First-principles data

| formula | symmetry | case | theory | E_ads(C) from BEEF-vdW [eV] | BEEF-vdW adsorption energy of CH3 [eV] | difference in adsorption energies (C minus CH3) at the BEEF-vdW level [eV] |
|---|---|---|---|---|---|---|
| Mg2IrAl | P63/mmc, #194 | (0001) surface | BEEF-vdW, on RPBE's structures | 3.03 | 0.86 | 2.16 |